DFT results

DFT-PBEsol predicts that a neutral missing Sn atom (site 1 of 3) in Ni2Au3CuSn6 (P-3m1) (36-atom cell, from the pure elements) has a defect formation energy of 1.64 eV.

BLYP gives a neutral missing Te atom (site 3 of 3) in a sheet of Bi2Te3 (bismuth telluride) (30-atom cell, Bi-rich) (remark: doubtful: it includes the strain energy of another functional's geometry) a defect formation energy of 0.79 eV.

DFT (r2SCAN) gives the neutral N self-interstitial in ordered Ta0.5Nb0.5N (P-3m1) (36-atom cell, from the pure elements) a defect formation energy of 2.80 eV.

vdW-DF3-opt1 predicts that a neutral missing Sb atom (next to 4 In) in In5GaSb6 (P2) (24-atom cell, from the pure elements) (remark: doubtful: it includes the strain energy of another functional's geometry) has a defect formation energy of 2.10 eV.

DFT (r2SCAN) predicts that a neutral missing S atom (site 1 of 3) in ordered ZnS0.5Te0.5 (Cm) (36-atom cell, from the pure elements) has a defect formation energy of 3.88 eV.

DFT (r2SCAN) gives a neutral S-on-Au antisite (site 1 of 2) in Tl2Au4S3 (Pmmn) (36-atom cell, from the pure elements) a defect formation energy of 1.44 eV.

DFT (r2SCAN) gives a neutral H interstitial in Sc3Pd2Ge4 (C2/m) (27-atom cell, from the pure elements) a defect formation energy of 0.38 eV.

hybrid DFT (HSE06) predicts that a neutral missing Cd atom in NaCdSb (P4/nmm) (24-atom cell, from the pure elements) (remark: doubtful: it includes the strain energy of another functional's geometry) has a defect formation energy of 1.38 eV.

DFT-PBEsol predicts that a neutral missing In atom in SrY3In4 (P4/mmm) (32-atom cell, from the pure elements) (remark: doubtful) has a defect formation energy of 1.49 eV.

DFT (LDA) predicts that a neutral Hg interstitial in Cd4Hg2S3Se3 (Pmm2) (24-atom cell, from the pure elements) (remark: doubtful: it includes the strain energy of another functional's geometry) has a defect formation energy of 1.47 eV.

DFT (r2SCAN) predicts that a neutral missing Li atom in ordered Cs1.5Li1.5As (R-3m) (32-atom cell, from the pure elements) has a defect formation energy of 1.84 eV.

PET-OMat-S (machine-learned potential) predicts that a neutral In vacancy in ScPd2In2 (P-3m1) (30-atom cell, from the pure elements) has a defect formation energy of 1.89 eV.

MACE-MPA-0 (machine-learned potential) gives a neutral O interstitial defect in PtZn3 (Pm-3m) (32-atom cell, Pt-rich) a defect formation energy of -1.87 eV.

DFT (r2SCAN) predicts that a neutral missing W atom in WNi3 (I4/mmm) (36-atom cell, W-rich) has a defect formation energy of 1.31 eV.

SevenNet-0 (machine-learned potential) predicts that a neutral missing O atom (site 4 of 4) in AgSO4 (silver(II) sulfate) (P-1) (36-atom cell, from the pure elements) has a defect formation energy of 1.49 eV.

PET-OMat-S (machine-learned potential) predicts that a neutral missing Rh atom in BaIrRhSi2 (I-4m2) (25-atom cell, from the pure elements) has a defect formation energy of 2.39 eV.

PET-OMAD-S (machine-learned potential) gives a neutral N interstitial defect in LaAg5 (F-43m) (24-atom cell, La-rich) a defect formation energy of 0.81 eV.

r2SCAN+rVV10 gives a neutral Sn-on-S antisite (site 3 of 3) in ordered ZrSnS1.5Se2.5 (P3m1) (36-atom cell, from the pure elements) a defect formation energy of 4.19 eV.

DFT (LDA) predicts that a neutral Li interstitial in Pb4Cd3SnSe8 (Pm) (32-atom cell, from the pure elements) (remark: doubtful: it includes the strain energy of another functional's geometry) has a defect formation energy of -0.92 eV.

DFT-PBEsol gives a neutral missing Se atom (site 1 of 4) in Cd5ZnSe4Te2 (Cm) (36-atom cell, from the pure elements) a defect formation energy of 2.67 eV.

hybrid DFT (HSE06) predicts that a neutral missing Rh atom (site 1 of 3) in Sr3Rh8B6 (Fmmm) (34-atom cell, from the pure elements) (remark: doubtful: it includes the strain energy of another functional's geometry) has a defect formation energy of 3.93 eV.

vdW-DF-cx predicts that a neutral Ti-on-La antisite in NaLaTi2O6 (sodium lanthanum titanate) (R3) (40-atom cell, from the pure elements) (remark: doubtful: it includes the strain energy of another functional's geometry) has a defect formation energy of 3.52 eV.

SCAN+rVV10 gives a neutral Zr vacancy in HfZr4TiSi4 (P4/m) (30-atom cell, from the pure elements) (remark: doubtful: it includes the strain energy of another functional's geometry) a defect formation energy of 4.42 eV.

DFT-PBEsol predicts that a neutral missing Pt atom (6-fold site) in Sr2CaPt8Pd (C2/m) (36-atom cell, from the pure elements) has a defect formation energy of 0.88 eV.

DFT-PBEsol gives a neutral Pt-on-vanadium antisite in V2Fe3Pt3 (Pmmm) (32-atom cell, from the pure elements) (remark: doubtful) a defect formation energy of 1.19 eV.

hybrid DFT (HSE06) gives a neutral H interstitial in SrPdF6 (R-3) (32-atom cell, from the pure elements) (remark: doubtful: it includes the strain energy of another functional's geometry) a defect formation energy of -1.17 eV.

SevenNet-l3i5 (machine-learned potential) gives a neutral missing Nb atom (site 2 of 2) in Ti4Nb3N7 (C2/m) (42-atom cell, from the pure elements) a defect formation energy of 1.26 eV.

DFT (r2SCAN) gives a neutral Br-on-Mo antisite in Mo3S3Br (R-3) (28-atom cell, from the pure elements) a defect formation energy of 4.52 eV.

r2SCAN+rVV10 predicts that a neutral P vacancy (site 3 of 7) in In3GaAl3P7 (Cm) (42-atom cell, from the pure elements) has a defect formation energy of 4.17 eV.

DFT-PBEsol predicts that a neutral O interstitial defect in BaPdGa (P63/mmc) (24-atom cell, from the pure elements) has a defect formation energy of -3.54 eV.

DFT (r2SCAN) gives a neutral missing Au atom in SrAu3Ag2 (P6/mmm) (36-atom cell, from the pure elements) (remark: doubtful) a defect formation energy of 1.03 eV.

DFT-PBEsol predicts that a neutral missing La atom (next to 6 Ni and 12 Pt) in LaPt4Ni (P-31m) (36-atom cell, from the pure elements) has a defect formation energy of 6.13 eV.